With PW91, we obtain for Sc₅Ga₂N₇ in R3̄m a calculated lowest direct band-gap energy E_dir of 1.377 eV.

Calculations on zinc-blende GaN in F-43m with B3LYP yield a calculated lowest direct band-gap energy E_dir of 3.252 eV. In the lab, it shows a band gap of 3.3 eV (zincblende, 0 K).

Calculations on 2H-copper indium oxide in P6₃/mmc with r²SCANh yield a calculated lowest direct band-gap energy E_dir of 1.984 eV.

With DFT (PBEsol), we obtain for Li₆O₂ClBr in P4/mmm (+2% biaxial (001) strain at constant perpendicular cell length) a calculated lowest direct band-gap energy E_dir of 4.456 eV.

Calculations on ZrSn₂S₆ in C2/m (biaxially strained by -1.5% in the (001) plane) with HSE06@PBE yield a calculated lowest direct band-gap energy E_dir of 2.229 eV.

With HSE06@PBE, we obtain for PbCdS₂ in R3m (lattice parameters set to PbCdSe₂ values) a calculated lowest direct band-gap energy E_dir of 2.351 eV.

Calculations on Ge₃SiO₈ in R3̄ (biaxially strained by -2% in the (101̄0) plane) with HSE06@PBE yield a calculated lowest direct band-gap energy E_dir of 3.862 eV.

Calculations on NaGeNO in Pca2₁ (+4.5% [001]/[010] shear strain) with DFT (PBEsol) yield a calculated lowest direct band-gap energy E_dir of 2.982 eV.